Calculated properties

Q: What does r2SCAN+rVV10 give for a surface Al atom (bonded to 3 N and F; 1.8 Å below the adsorbate-free surface's top heavy atom) beside intact adsorbed WF6 on F/AlN(0001) at θ = 0.75 F per surface Al (surface concentration Γ = 1.00 nm⁻²) (remark: the slab has an unscreened polarization field; a bond of the surface opens)?
A: The d<sub>min</sub>(Al–N) is 1.86 Å, the longest Al–N bond length is 1.91 Å and the length of the Al–F bond is 1.93 Å.